Simulation summary

## Ca₂ZrMnBi₄ [P4̄m2, no. 115]
DFT (PBE) results
net magnetization: 0.36 μB per atom

## fcc cobalt
DFT (PBEsol) results
net magnetization: 1.58 μB per atom
observed: saturation moment per atom = 1.7 μB (close-packed cubic)

## CsMnCl3 [R-3m]
r2SCAN meta-GGA results
remark: not the ground state
net magnetization: 1.00 μB per atom

## Be3MnAu3Hg [R3], -1.5% biaxial strain in the (0001) plane
DFT (PBEsol) results
net magnetization: 0.00 μB per atom

## La₃MnBi₅ [P6₃/mcm, no. 193]
DFT (PBE) results
net magnetization: 0.38 μB per atom

## Co₂NiPtCu₄ [P4mm, no. 99]
LDA (VWN) results
net magnetization: 0.49 μB per atom

## Cu₂TiO₄ [Fd3̄m, no. 227], under 10 GPa pressure
PBEsol+U results
net magnetization: 0.29 μB per atom

## FeCo₂Ni₄Zn [Pmm2, no. 25]
vdW-DF2 results
net magnetization: 0.97 μB per atom

## ErYAg₆ [R3̄m, no. 166]
DFT (PBE) results
net magnetization: 0.30 μB per atom

## InCoO₃ [P6₃/mmc, no. 194]
DFT (PBE) results
net magnetization: 0.34 μB per atom

## antiperovskite MgCCo₃, FM state
r2SCAN meta-GGA results
net magnetization: 0.75 μB per atom

## RuFeZn₂ [P4/mmm, no. 123], under 6 GPa pressure
DFT (PBEsol) results
remark: doubtful
net magnetization: 0.80 μB per atom

## Fe5Co3Ni2 [Cmmm]
r2SCAN meta-GGA results
net magnetization: 2.02 μB per atom

## MnFePdNi [P4mm, no. 99]
DFT-LDA results
remark: doubtful: it relaxed to a cell whose proportions differ from the given one's by over 8%
net magnetization: 1.21 μB per atom

## ferric vanadate (FeVO₄) [Cmcm, no. 63], +0.75% [001]/[010] shear strain
AM05+U results
remark: not the ground state
net magnetization: 0.83 μB per atom

## Mn3FeNi4 [P4/mmm], +2% biaxial strain in the (001) plane, other dimensions held
DFT (PBEsol) results
remark: doubtful
net magnetization: 2.06 μB per atom